First-principles data

crystal	system	theory	remark	normalized line resistance vs. a Cu line with a 1 nm liner, 10 nm wide trench	normalized line resistance vs. a Cu line with a 1 nm liner, 20 nm wide trench	normalized line resistance vs. a Cu line with a 1 nm liner, 50 nm wide trench
polycrystalline bcc W interconnect line with a 1 nm nonconducting liner	trench twice as deep as wide, 295 K, diffuse walls, grains as long as the conductor is wide	r2SCAN + a Boltzmann-Landauer line model	not checked against measurements; some of the line model's inputs missed their lab checks; the comparison may favor copper	3.29	3.20	3.12